Zr2Pt2AlBi (I-42d); HISS+SOC; theoretical electronic band gap: 1.19 eV
Hf3S3Se2Te (Cm); DFT-LDA (remark: doubtful: the gap is so narrow that the bands may be crossed or inverted); theoretical electronic band gap: 0.05 eV
(1 1 0) ordered Mg0.2Zn0.8Rh surface (P4/mmm), 6.4 Å thin film; HSE06 hybrid DFT; theoretical electronic band gap: 0.00 eV
Mo2As3 (C2/m); r2SCAN-L; theoretical electronic band gap: 0.00 eV
ScRhCuAl (F-43m), (110) surface, 10.9 Å film; HISS; theoretical electronic band gap: 0.00 eV
MnCo5Ga2 (I4/mmm), (100) surface, 6.0 Å film; HSE06 hybrid DFT; theoretical electronic band gap: 0.00 eV
HfPdCu (I4mm), (110) surface, 9.5 Å film; r2SCAN+SOC; theoretical electronic band gap: 0.00 eV
(11-20) BaAgSi surface (P6_3/mmc), 6.6 Å thin film; r2SCAN meta-GGA; theoretical electronic band gap: 0.00 eV
SrMnSi, (100) surface slab, about 10 Å thick, orientation given in the ordered crystal's axes, with calcium in place of the outermost strontium; HSE06 hybrid DFT; theoretical electronic band gap: 0.00 eV
Sr2RuCuZn6 (C2/m); DFT-LDA; theoretical electronic band gap: 0.00 eV
Ti2TaRh3 (P4/mmm); HSE06 hybrid DFT; theoretical electronic band gap: 0.00 eV
(11-20) KZnSb surface (P-6m2), 11.2 Å thin film; r2SCAN meta-GGA; theoretical electronic band gap: 0.98 eV